First-principles data

| formula | symmetry | case | functional | remark | result |
|---|---|---|---|---|---|
| Ru | Fm-3m, cubic | antimony on a ruthenium site at a coherent twin boundary (CTB) on (111) | r²SCAN | not checked against measurements; the reference site may not be converged | segregation energy (on the site nearest the fault plane, negative if bound) 0.414 eV; segregation energy (on the lowest site near the fault, negative if bound) -0.014 eV |
| SiC | P6$_{3}$mc, hexagonal | sulfur occupying the carbon site at a fault with the (4,1) stacking sequence on the (0001) plane, 4H polytype, Zhdanov numbers counted towards the Si face, charge 0 | r2SCAN (VASP) | not checked against measurements; the charge may not stay on the guest; a lower structure may be missing | segregation energy (on the site nearest the fault plane, negative if bound, from the bulk's hexagonal site) -0.609 eV; segregation energy (on the lowest site near the fault, negative if bound, from the bulk's hexagonal site) -0.615 eV |
| Si | Fd-3m, cubic | gallium replacing silicon at the intrinsic stacking fault on the (111) plane, charge 0, with its carrier, as in a heavily doped crystal | PBEsol on rescaled r2SCAN geometries (VASP) | not checked against measurements; may be wrong, to judge by measurements | segregation energy (on the site nearest the fault plane, negative if bound) -0.107 eV |
| Cu in place of one Co atom 0.9 Å below the Co/Si-terminated CoSi(100) surface | - | - | rev-vdW-DF2 | this method missed its lab check on pure metals | segregation energy (from the like site 4.3 Å deep, negative if this site is favored) -0.39 eV |
| GaN (gallium nitride) | P6$_{3}$mc, hexagonal | Sn substituting for N at an extrinsic stacking fault (ESF) on (0001), charge -1 | r²SCAN | not checked against measurements | segregation energy (on the site nearest the fault plane, negative if bound, from the side of the polar fault on which the guest's energy is lower) -0.039 eV |
| intermetallic IrAl | Pm-3m, cubic | substitutional Hf on the Al sublattice at an anti-phase boundary on (110), with a shift of 1/2[1-11], after sliding sideways from the ideal structure | PBEsol on r2SCAN geometries | not checked against measurements | segregation energy (on the site nearest the fault plane, negative if bound) -0.567 eV |
| stepped Mo(321) with one top-plane Mo atom replaced by Mn | - | - | BEEF-vdW on rescaled rev-vdW-DF2 geometries | the same calculation in rev-vdW-DF2 missed its lab check on pure metals; reference state: its moment differs between functionals, so its structure may too | segregation energy (from the like site 4.0 Å deep, negative if this site is favored) -0.68 eV |
| Cu | Fm-3m | As on Cu's site at the top of the slip by 1/2[1-10] on (110) | r²SCAN | not checked against measurements | segregation energy (on the site nearest the fault plane, negative if bound) -0.404 eV |